Computed values

Zn3S2Se (space group Cm), neutral V_Zn defect (site 5 of 6), 36-atom supercell by PBEsol => avg. 1NN radial relaxation around the defect (+ outward, − inward) -0.083 Å, maximum displacement of a host atom from its unrelaxed position 0.227 Å
(001)-oriented FeB-type hafnium monosilicide surface (space group Pnma), film 10.3 angstroms in thickness by LDA => electronic DOS in a window of about ±0.2 eV centered on the Fermi energy 0.620 states/eV per atom